Within RPBE, LiCo$_4$PBi$_2$ (No. 123) (remark: doubtful) is found to have a net magnetic moment μ of 0.14 μ_B/atom.
La5N4Sb (C2/m) (-1% biaxial strain in the (010) plane) was studied in PET-OMat-S (machine-learned potential), where its strain energy per atom equals 1.641 meV atom⁻¹ and its average in-plane normal stress (+ tensile, − compressive) equals -1.089 GPa.
Within DFT (PBEsol), CdZnSn$_2$O$_6$ (No. 146) ((10-10)-plane biaxial strain: -0.75%) (remark: doubtful) is found to have a m$_h$* (harmonic average over directions) of 2.637 m_0.
2H-WS2 (P63/mmc) was studied in DFT-LDA, where its Voigt–Reuss–Hill shear modulus equals 55.76 GPa, its VRH Young's modulus equals 134.1 GPa and its Poisson's ratio from the Hill-averaged bulk and shear moduli equals 0.203. In the lab, WS2 (P63/mmc) shows a Young's modulus of 302.4 GPa (monolayer).
SrAl$_2$ZrO$_6$ (No. 123) was studied in TPSS, where its effective mass of electrons equals 0.60 m_0.
La4Mn3FeSi4 (Pmm2) (-1.5% biaxial strain in the (001) plane) was studied in PET-OMat-S (machine-learned potential), where its volume per atom equals 20.6 Å³/atom.
Within PET-MAD-S 1.6 (machine-learned potential), Ga2Al2SbAs3 (Fmm2) is found to have a volume per atom of 24.3 Å³/atom.
Within rev-vdW-DF2, TaAl (No. 65) is found to have a softest optical mode frequency at q = 0 (negative if unstable) of 165.2 1/cm.